Computed values

At the r²SCAN-D4/SMD//B3LYP-D4 level, Si–N hydrolysis (cluster: Si(OH)₃-NHSi(CH₃)₃, model for: SiCN, reagent and solvent: water) (extra explicit H2O: 3, medium: pure water, mechanism: associative) (remark: this method missed its lab check; the change with temperature is unreliable; ωB97M-V's Si-N barriers are far below those from measured etch rates) shows a log10 of the per-bond transition state theory rate in s⁻¹ at 80 °C in pure H2O of 1.2 and a log10 of the per-bond transition state theory rate in s⁻¹ at 160 °C in pure H2O of 1.5.

According to PBEsol at r²SCAN's lattice, the Ta-C pair (Ta_Hf–C_O) in hafnium zirconium oxide HfZrO₄ [Pc] (polar orthorhombic phase, alternating Hf and Zr (001) planes, -1 charge state, 4-fold coordinated O site, C1 symmetry) has a C–Ta bond length at the defect of 1.958 Å.

At the transition-state theory on optB88-vdW//r²SCAN+rVV10 level, the reaction Hf(NEtMe)4 → C12H31HfN4* + H* (by C-H scission; Hf(NEtMe)4 = tetrakis(ethylmethylamido)hafnium) at a full inhibitor layer of acetic acid (bound by AcOH → C2H3O2* + ½ H2; 7.6 per nm²) on Ru(0001) (clean surface) (supercell area 1.57 nm², p_gas = 10 Pa) (remark: not checked against measurements; from a constrained structure, not a true saddle; the final products' energy is unknown; the inhibitors move aside, over an unknown barrier; with estimated vibrations) shows a log10 of the site-normalised net rate (s⁻¹) at 150 °C, parallel reactions not considered of -42.6, a log10 of the site-normalised net rate (s⁻¹) at 250 °C, parallel reactions not considered of -35.8 and a log10 of the site-normalised net rate (s⁻¹) at 350 °C, parallel reactions not considered of -31.1.

At the r²SCAN-D4//ωB97X-D3(BJ) level, the gas-phase ion-pair formation e⁻ + NiCp → Ni⁺ + Cp⁻ + e⁻ (remark: not checked against measurements) shows a 0 K thermochemical threshold energy of 9.35 eV.

At the PBE0-D3(BJ) level, gaseous C6H6 shows a dipole moment μ of 0.00 D, a HOMO energy of -7.32 eV, a computed HOMO-LUMO gap of 7.07 eV, a vibrational zero-point energy of 265.1 kJ/mol and a S°(298 K) of 268 J/(mol K).

At the optB88-vdW//rev-vdW-DF2 level, MoH adsorbed on Si-terminated Mo3Si(110) (remark: the same calculation in rev-vdW-DF2 missed its lab check) shows a ΔEf vs. Mo(s) and H₂(g) of 0.80 eV.

At the DFT-HSE06 level, the H-vacancy pair (Hᵢ–V_O) in monoclinic HfO₂ [P2₁/c] (charge -2, spin 1/2, on the O site with 4 Hf at a mean 2.20 Å, about C1 symmetry, nucleus: O with 4 Hf at 2.11 to 2.27 Å, 2.27 Å from the atom with the most spin) shows an isotropic hyperfine interaction with the oxygen-17 nucleus of -6.03 MHz, a ¹⁷O anisotropic HFCC A_aniso (A∥ = A_iso + 2A_aniso) of -2.90 MHz, an atomic spin population (Voronoi partitioning) of 0.040 electrons, a spin-up minus spin-down s occupation in the atom's PAW sphere of 0.001 electrons and a p-projected spin magnetization within the atom's PAW sphere of 0.008 electrons.

At the TASK level, NiAs-type IrSn (remark: not checked against measurements) shows an AFS (sum of spin-up and spin-down) of 27.4 Å⁻², an average Fermi velocity of 10.1 ×10⁵ m/s and a density of states at the Fermi level of 0.342 states/(eV atom).

At the LDA on r²SCAN+rVV10 geometries level, a wurtzite-phase Al₀.₆₇Sc₀.₃₃N(0001) layer between two aluminum (111) contacts held at the same potential (8 cation planes thick, ordered alloy with zigzag chains of the rarer cation, fcc Al strained to fit the film, abrupt single-domain model, with 1/3 N removed and 1/3 O added for each outermost cation at its top interface, polarized away from the top interface) (remark: not checked against measurements) shows an out-of-plane E-field in the film (negative if depolarizing) of 1.3 MV/cm.

At the ωB97M-V//ωB97X-D3(BJ) level, the gas-phase reaction e + MgO → O⁺ + Mg + 2e (remark: not checked against measurements; spin-contaminated) shows a 0 K thermochemical threshold energy of 15.88 eV.

According to ωB97M-V/SMD//B3LYP-D4 with no outer waters, the triply charged cation [Ir(NH₃)₅(H₂O)]³⁺ in water (singlet state, octahedral geometry) has a HOMO energy of -10.160 eV, a LUMO level (possibly a diffuse orbital) of 0.521 eV, a solvation energy from a continuum solvent model of -1824.8 kJ/mol and an electric dipole moment with respect to the center of mass of 2.10 D.

According to optB88-vdW//r²SCAN+rVV10, a full inhibitor layer of N,N-dimethylaniline (bound by PhNMe2 → C8H10N* + ½ H2) on bare Mo(110) (1.54 nm² cell, 2.0 molecules per nm²) (remark: r2SCAN+rVV10 missed its lab check on layers' densities and losses) has a mean per-molecule reaction energy (ΔE) of -2.57 eV and a reaction energy for re-adsorption of the most weakly bound molecule of -2.20 eV.

At the r²SCAN+rVV10 level, tetragonal (P42/nmc) HfO2 with Ca on 3.12% of the cation sites and compensating vacancies on 1.56% of the O sites (clamped to the polar phase's (001) plane at -2% biaxial strain, in its own lowest orientation, one quasi-random Hf31CaO63 cell) (remark: not checked against measurements) shows a pseudocubic short-axis length of 4.921 Å, an intermediate pseudocubic lattice parameter of 5.101 Å and a longest pseudocubic axis of 5.131 Å.

According to r²SCAN+rVV10, the reaction N-H* + SiH2(NHtBu)2 → N-SiH(NHtBu)2* + H2 (first ligand exchange) on β-Si₃N₄(0001) surface with 6.0 NH₂/nm² and 6.0 NH/nm² (computational cell spanning 1.50 nm^2) has a pre-reaction HOMO level of the slab relative to E_vac of -4.24 eV, a vacuum-referenced LUMO level of the slab prior to the reaction of -0.54 eV and a transition-state shift in the cell's outward dipole with respect to the surface before the reaction step of -0.26 e Å.

At the LC-ωPBE-D3(BJ)/SMD//B3LYP-D4 level, the aqueous cleavage of the Hf-O bond of Hf(OH)3-OTi(OH)3 (a cluster model of doped or mixed HfO2) by HF with H3O⁺ (3 further explicit waters, etchant at 1 mol/L, its parts already together, a path on which the metal first binds the new group) (remark: this method missed its lab check; includes the metal's uptake of water; the metal may hold too few waters; forms with a further bridge, which can be much lower, were left out) shows a ΔGRC relative to isolated reactants (T = 25 °C) of -93.0 kJ/mol, a free energy of the Hf–F bond-forming transition state TS1 relative to the isolated reactants at 25 °C of -50.1 kJ/mol, a relative free energy ΔG of IM1 at 25 °C (bond still intact, new ligand other than water at the metal centre, separated reactants taken as zero) of -125.3 kJ/mol, a ΔG of the second intermediate vs. separated reactants (bond intact, new ligand other than H2O on the metal, 25 °C) of -81.8 kJ/mol and a relative Gibbs energy of the post-reaction complex (25 °C, separated reactants as zero) of -93.7 kJ/mol.

According to HSE06 at r²SCAN's lattice, B on C's site next to interstitial O in 4H-SiC [P63mc] (4H polytype, charge +1, Cs symmetry, local vibrational mode: the highest of 4, mainly a stretch of O-B) has a vibrational frequency in the harmonic approximation of 1252 cm⁻¹.